Calculations on Ga6In2As7Sb [Cm] with DFT-HSE06 yield a mean separation ⟨d⟩ between indium and its 4 closest neighbors of 2.635 Å.

With DFT-HSE06, we obtain for Y2InGaAl3N7 [Cm] a mean separation ⟨d⟩ between indium and its 4 closest neighbors of 2.145 Å and a mean separation ⟨d⟩ between yttrium and its 4 closest neighbors of 2.219 Å.

With DFT-r2SCAN, we obtain for GaAl$_2$In$_3$P$_3$Sb$_3$ [#25] a mean separation ⟨d⟩ between indium and its 4 closest neighbors of 2.678 Å.

With DFT-r2SCAN, we obtain for In$_5$BAs$_6$ [#6] a mean separation ⟨d⟩ between indium and its 4 closest neighbors of 2.629 Å.

Calculations on ordered In0.5Ga0.5AlBSb3 [P1] with DFT-r2SCAN yield a mean separation ⟨d⟩ between indium and its 4 closest neighbors of 2.749 Å.

With r2SCAN+D3(BJ), we obtain for Al$_5$In$_3$Se$_8$ [#8] a mean separation ⟨d⟩ between indium and its 4 closest neighbors of 2.659 Å and a mean separation ⟨d⟩ between aluminum and its 4 closest neighbors of 2.487 Å.

Calculations on AlIn$_3$Ga$_4$P$_6$Sb$_2$ [#6] with DFT-r2SCAN yield a mean separation ⟨d⟩ between indium and its 4 closest neighbors of 2.545 Å and a mean separation ⟨d⟩ between aluminum and its 4 closest neighbors of 2.409 Å.

Calculations on AlIn$_3$Se$_4$ [#8] with r2SCAN+D3(BJ) yield a mean separation ⟨d⟩ between indium and its 4 closest neighbors of 2.668 Å and a mean separation ⟨d⟩ between aluminum and its 4 closest neighbors of 2.512 Å.

Calculations on Sc$_2$AlInN$_4$ [#6] with DFT-PBEsol yield a mean separation ⟨d⟩ between indium and its 4 closest neighbors of 2.132 Å and a mean separation ⟨d⟩ between aluminum and its 4 closest neighbors of 1.950 Å.

Calculations on Cu2InGa3Te8 [F222] with DFT-r2SCAN yield a mean separation ⟨d⟩ between indium and its 4 closest neighbors of 2.775 Å.

Calculations on Cu$_4$ScInAl$_2$S$_4$Se$_4$ [#5] with DFT-HSE06 yield a mean separation ⟨d⟩ between indium and its 4 closest neighbors of 2.531 Å and a mean separation ⟨d⟩ between scandium and its 4 closest neighbors of 2.514 Å.

With DFT-r2SCAN, we obtain for AlIn$_3$AsSb$_3$ [#8] a mean separation ⟨d⟩ between indium and its 4 closest neighbors of 2.788 Å and a mean separation ⟨d⟩ between aluminum and its 4 closest neighbors of 2.632 Å.

With DFT-r2SCAN, we obtain for Ag2Hg4InGaSe8 [Pm] a mean separation ⟨d⟩ between indium and its 4 closest neighbors of 2.605 Å and a mean separation ⟨d⟩ between gallium and its 4 closest neighbors of 2.445 Å.

With DFT-HSE06, we obtain for Al$_4$InGaP$_4$As$_2$ [#8] a mean separation ⟨d⟩ between indium and its 4 closest neighbors of 2.526 Å and a mean separation ⟨d⟩ between aluminum and its 4 closest neighbors of 2.407 Å.

Calculations on Cu$_4$Tl$_3$InTe$_8$ [#5] with DFT-PBEsol yield a mean separation ⟨d⟩ between indium and its 4 closest neighbors of 2.828 Å and a mean separation ⟨d⟩ between thallium and its 4 closest neighbors of 2.893 Å.

With HSE06+D3, we obtain for In2Ga4Te3S3 [Cm] a mean separation ⟨d⟩ between indium and its 4 closest neighbors of 2.654 Å.

With DFT-r2SCAN, we obtain for InGa3Al2As2Sb4 [P1] a mean separation ⟨d⟩ between indium and its 4 closest neighbors of 2.735 Å.

Calculations on Al2InGaTeSe3 [Pm] with rev-vdW-DF2 yield a mean separation ⟨d⟩ between indium and its 4 closest neighbors of 2.751 Å and a mean separation ⟨d⟩ between aluminum and its 4 closest neighbors of 2.534 Å.

With DFT-r2SCAN, we obtain for La$_3$Ag$_3$Ga$_6$AlIn$_2$ [#22] a mean separation ⟨d⟩ between indium and its 4 closest neighbors of 2.725 Å.

With DFT-r2SCAN, we obtain for AlIn$_3$PAsSb$_2$ [#38] a mean separation ⟨d⟩ between indium and its 4 closest neighbors of 2.708 Å.

Calculations on InSnAu4Sb2Bi4 [Pm] with DFT-PBEsol yield a mean separation ⟨d⟩ between indium and its 4 closest neighbors of 2.866 Å and a mean separation ⟨d⟩ between tin and its 4 closest neighbors of 2.873 Å.

Calculations on In$_3$GaAl$_2$As$_2$Sb$_4$ [#1] with DFT-r2SCAN yield a mean separation ⟨d⟩ between indium and its 4 closest neighbors of 2.755 Å.

With DFT-r2SCAN, we obtain for Sr$_3$Zn$_3$Cd$_2$InGa$_6$ [#5] a mean separation ⟨d⟩ between indium and its 4 closest neighbors of 2.721 Å and a mean separation ⟨d⟩ between cadmium and its 4 closest neighbors of 2.703 Å.

Calculations on AlIn4P2Sb3 [Cm] with DFT-r2SCAN yield a mean separation ⟨d⟩ between indium and its 4 closest neighbors of 2.722 Å and a mean separation ⟨d⟩ between aluminum and its 4 closest neighbors of 2.580 Å.

With DFT-r2SCAN, we obtain for AlIn$_3$O$_6$ [#8] a mean separation ⟨d⟩ between indium and its 4 closest neighbors of 2.098 Å and a mean separation ⟨d⟩ between aluminum and its 4 closest neighbors of 1.949 Å.

With DFT-HSE06, we obtain for ScIn3Ga2Al4N10 [C2] a mean separation ⟨d⟩ between indium and its 4 closest neighbors of 2.130 Å and a mean separation ⟨d⟩ between scandium and its 4 closest neighbors of 2.074 Å.

Calculations on ordered Al0.25In0.25Ga0.5P0.75Sb0.25 [Pm] with DFT-r2SCAN yield a mean separation ⟨d⟩ between indium and its 4 closest neighbors of 2.551 Å and a mean separation ⟨d⟩ between aluminum and its 4 closest neighbors of 2.396 Å.

Calculations on ordered Al0.25In0.25Ga0.5P0.25Sb0.75 [Pm] with DFT-r2SCAN yield a mean separation ⟨d⟩ between indium and its 4 closest neighbors of 2.720 Å and a mean separation ⟨d⟩ between aluminum and its 4 closest neighbors of 2.621 Å.